Calculated properties

Task: estimate the optB88-vdW result for hexagonal V4GaSiN2 (space group P-6m2, hexagonal).
Answer: density of states within about 0.4 eV of the Fermi level 0.769 states/eV per atom

Task: estimate the HISS result for a neutral Zr monovacancy in orthorhombic ZrAuInSn (space group Pmmm, orthorhombic) (32-atom host supercell).
Answer: density of states within about 0.4 eV of the Fermi level 0.320 states/eV per atom

Q: What does DFT (LDA) give for a neutral Pd monovacancy (13-fold site) in triclinic Pd5Al2 (space group P-1, triclinic) (28-atom host supercell)?
A: The density of states within about 0.4 eV of the Fermi level is 0.409 states/eV per atom.

Q: What does rev-vdW-DF2 give for Sn at the Si position in cubic V6RhSi (space group Pm-3, cubic) (sublattice concentration 1/4)?
A: The density of states within about 0.4 eV of the Fermi level is 1.129 states/eV per atom.